Simulation summary

Task: estimate the r2SCAN result for Pb substituting for Ga in Ga2Te5 [I4/m] (1 in 16).
Answer: unit-cell parameter a 8.153 Å, cell length c 6.990 Å, average distance from the dopant site to its 4 nearest neighbors 2.996 Å and atomic volume change ΔΩ/Ω$_{0}$ 1.153 %